HSE06 on r2SCAN geometries run on amorphous In-Ga-Zn-O (In:Ga:Zn = 1:1:2), O atom (bonded to 1 In and 2 Ga; 2.34 Å from the defect) at interstitial H (charge -1; as H on metal; nearest metals Ga at 1.7 Å, In at 1.9 Å, Zn at 2.8 Å, Zn at 2.9 Å and Zn at 3.2 Å) (remark: such values missed their lab check; a learned potential made the glass; usually not the lowest form at this charge) finished: ¹⁷O quadrupolar coupling constant C_Q = 6.05 MHz
hybrid DFT (HSE06) run on an N vacancy near the interface of HfO2 on GaN(0001), 1.5 Å into the GaN from interface 1, the Ga face, (0001), of GaN against HfO2, at a site bonded to 4 Ga (remark: one site in one model; the defect moves or rebonds away from this site) finished: total spin magnetization in charge state +3 = 0.00 μB, minimum Ga–Ga distance across the vacancy (q = +3) = 3.11 angstrom
r2SCAN molecular dynamics run on HBr-modified Ge(100) (0.8 HBr nm⁻² added to the bare p(2×2) buckled-dimer surface), recoil ejection of GeBr from the surface, kick along the outward normal to the group GeBr as a whole, which has 3 Ge-Ge bonds to the surface and whose Ge lies 2.23 Å below the highest atom, 1.28 nm² cell at 0 K (remark: not checked against measurements) finished: estimated final outward KE of escaped GeBr following a recoil of 7.327 eV = 0.52 eV
ωB97X-D3(BJ) run on intermediate in the gas-phase ligand-exchange reaction CuI + Al(C2H5)3 → Cu(C2H5) + Al(C2H5)2I, singlet, with both the old and the new bonds finished: scissile Cu–I bond distance = 2.44 angstrom, Cu-I Mayer bond order (bond broken by the reaction) = 0.81, scissile Al–C bond distance = 2.25 angstrom, Al-C Mayer bond order (bond broken by the reaction) = 0.44, r(Cu–C) for the bond made in the reaction = 2.02 angstrom, Mayer bond order of the Cu–C bond formed in the reaction = 0.65
DFT (PBEsol) run on surface-hydroxylated α-Al2O3(0001) with bridge-bonded OH at an areal density of 15.3 nm⁻², band of the umbrella of CH3 bonded to Al (the lower in wavenumber of 2 such; one mode per cell) at the reacting site after the step O-SiMe3* + Al2Me6 → O-Al2Me5* + SiMe4 (earlier: SiMe3(NMe2) binds at O-H and loses NMe2 as HNMe2), 1.4 nm² cell (remark: not checked against measurements; the product may have lower forms) finished: infrared intensity I⊥ (per cell, field perpendicular to the surface plane) = 29 km/mol
LAK on r2SCAN geometries run on amorphous In-Ga-Zn-O (In:Ga:Zn = 5:1:3), O atom (bonded to 3 In and 1 Zn; 3.00 Å from the defect) at an O vacancy holding one H (charge -1; as H on metal; the missing O was bonded to 2 In and 2 Zn; nearest metals Zn at 1.7 Å, Zn at 2.0 Å, In at 2.3 Å, In at 2.4 Å and Ga at 3.5 Å) (remark: such values missed their lab check; a learned potential made the glass; it may ionize in a larger cell; metals trap two of the electrons, and in HSE06 such forms are almost never as stable as charge +1; the sign means little, as η is near 1) finished: ¹⁷O quadrupolar coupling constant C_Q = -1.80 MHz
DFT (r2SCAN) run on HfSiO4 in I41/amd, Zr migration by the interstitial mechanism, path: the lowest for long-range travel along one line, charge +4 (remark: not checked against measurements) finished: migration barrier = 1.23 eV
DFT (r2SCAN) run on molybdenum mononitride in Pnma, vacancy-mediated gallium diffusion, on Mo's site, paired with a vacancy of Mo, axes b < c < a, rich limits set by the pure elements or spontaneous vacancies, ignoring other compounds (remark: this method missed its lab check; the perfect host can distort, which makes this less sure; a structure wasn't relaxed in its final electronic state; diffusion in real samples may be far faster) finished: activation energy for diffusion including vacancy formation in the molybdenum-rich limit = 3.43 eV, activation energy for diffusion including vacancy formation in the nitrogen-rich limit = 2.40 eV
rev-vdW-DF2 run on 4H-SiC(11-20) with adsorbed H covering the rest of the surface, band of the Si-H stretch of SiH bonded to three C (the higher in wavenumber of 2 such; 2 modes per cell) beside the reacting site before the step SiH4(g) → SiH3* + H* (at two bonded surface atoms (bare Si and bare C)), 1.1 nm² cell finished: mean bond length ⟨r⟩ of the stretching bonds = 1.497 angstrom
r2SCAN+rVV10 run on polar orthorhombic (Pca21) Hf0.5Zr0.5O2 with Tb on 18.8% of the cation sites and compensating vacancies on 4.69% of the O sites, stress-free, one quasi-random Hf13Zr13Tb6O61 cell, single domain, axis 1 the long one and 3 along the polarization as counted from fluorite (remark: the polar phase is strongly distorted; a more distorted form of the stress-free polar phase is lower) finished: clamped-ion e33 = 0.41 C m⁻², internal-strain part of the piezoelectric stress constant e33 = -0.69 C m⁻², clamped-ion elastic constant C33 = 420 GPa
DD-RSH-CAM run on InAlP2 in P-4m2, platinum on the aluminum site (Pt_Al) finished: d_min(Pt–P), q = -2 = 2.36 angstrom, off-center distance of the Pt dopant, charge state -2 = 0.01 angstrom
r2SCAN+rVV10 run on a 2-atom Pt cluster on bare C54-TiSi2(001), lowest form found, including any reaction with the surface (remark: this method missed its lab check; may include a change of the surface itself; it reacts with the surface, and a lower structure may well be missing; the thin slab distorts; the surface is metastable, as it has a lower form) finished: energy released per atom when isolated adatoms aggregate into the cluster (positive if exothermic) = 0.24 eV, E/atom above the bulk metal = -1.00 eV, E_bind per atom, free-atom reference (positive = stable) = 7.11 eV
PBEsol ΔSCF on r2SCAN+rVV10 geometries run on clean Ni(111) surface, C atom (in C5MoO5; bonded to O and Mo; one of 2 alike) of reacted Mo(CO)6 (split into C5MoO5 (on Ni) and CO (on Ni)), coverage 1.20 per nm² (remark: its lab check passed, but had no case like this; other products may be lower) finished: C 1s binding energy (referenced to the Fermi level, calibrated to one measured line) = 285.57 eV
HSE06 (relaxed in HSE06) run on substitutional H on an O site in amorphous tin zinc oxide (Sn/Zn = 2/1), mean over sites (remark: a learned potential made the glass; not checked against measurements) finished: vacancy-filling energy per H relative to H2 gas, with charge 0 empty and +1 filled and the Fermi energy at the conduction-band minimum (negative if favorable) = -0.61 eV, vacancy-filling energy per H relative to H2 gas, with charge +2 empty and +1 filled and the Fermi energy at the conduction-band minimum (negative if favorable) = -0.44 eV
r2SCAN + T-matrix run on indium gallium zinc oxide in R3m, lithium on the gallium site (Li_Ga), ordered model, charge -2 (remark: not checked against measurements; the defect's scattering is probably a little low; a charged defect's resonance can depend on the cell's size; the real, disordered material conducts heat much less well) finished: lowest resonant phonon-scattering frequency, sharp or broad, from the scattering phase shifts = 2.2 THz
HISS run on Si-site C complexed with H in the vicinity of the Si(001)–HfO2 interface, 3.2 Å into the Si from interface 1, the upper (001) face of Si against HfO2 (remark: one site in one model; the passivant doesn't stay bonded at the defect; its depth differs with its charge; the same calculation in HSE06 missed its lab check) finished: thermodynamic transition level ε(+1/-1) relative to the Si valence band maximum = 1.32 eV